According to r²SCAN+rVV10, the reaction Ti-O + HCl → Ti-Cl + H-O of one molecule with one Ti-O bond in amorphous TiO2 (at the bond with the lowest transition state found) (remark: barely checked against measurements; a learned potential made the glass; probably about 0.2 eV too low, to judge by coupled cluster on molecules; the search is unsure in glasses with a metal; the molecule may have easier ways to react; the attacked bond doesn't fully break) has an activation energy Ea from the lowest-energy pre-reaction state at the bond of 0.02 eV.

At the RPBE//r²SCAN+rVV10 level, the reaction O-H* + TiCl4 → O-TiCl3* + HCl (first ligand exchange) on hydroxylated monoclinic HfO2(-111), with 2.3 terminal OH, 2.3 bridging OH and 2.3 H2O per nm² (1.31 nm² cell) (remark: r2SCAN+rVV10 missed its lab check on barriers; a lower path may exist; other bonds change too) shows a transition-state energy above the adsorbed reactants of 0.50 eV, a ΔE‡ relative to separated reactants of 0.66 eV, a reverse activation barrier from an intermediate of 0.74 eV and an effective barrier with desorption included (largest climb from any state to a later one along the reaction path) of 0.66 eV.